Calculated properties

CsBF₄ (#216) was studied in the Bethe-Salpeter equation (on r2SCAN's bands), where its lowest singlet exciton binding energy from the Bethe–Salpeter equation equals 1.975 eV, its energy of the first bright exciton relative to the lowest singlet exciton equals 789 meV, its total oscillator strength f_tot of the first bright exciton equals 6.88 per nm³, its lowest bright exciton oscillator strength for optimally polarised light equals 6.9 per nm³ and its singlet–triplet energy gap ΔE_ST equals 137.6 meV.

CdSr₃Br₈ (#166) (gap: HSE06) was studied in the Bethe-Salpeter equation (on r2SCAN's bands), where its lowest singlet exciton binding energy from the Bethe–Salpeter equation equals 0.584 eV, its energy spacing from the lowest singlet exciton (S_1) to the first nondark one equals 0.000 meV and its singlet–triplet energy gap ΔE_ST equals 307.0 meV.

Within the Bethe-Salpeter equation (on r2SCAN's bands), NaLi2AlF6 (Pc) (gap: HSE06) is found to have a lowest singlet exciton binding energy from the Bethe–Salpeter equation of 1.863 eV, an energy spacing from the lowest singlet exciton (S_1) to the first nondark one of 0.000 meV and a singlet–triplet energy gap ΔE_ST of 206.0 meV.

Within the Bethe-Salpeter equation (on r2SCAN's bands), MgHfF6 (Fm-3m) is found to have a lowest singlet exciton binding energy from the Bethe–Salpeter equation of 3.579 eV, an energy of the first bright exciton relative to the lowest singlet exciton of 733 meV, a total oscillator strength f_tot of the first bright exciton of 0.54 per nm³, a lowest bright exciton oscillator strength for optimally polarised light of 0.5 per nm³ and a singlet–triplet energy gap ΔE_ST of 330.9 meV.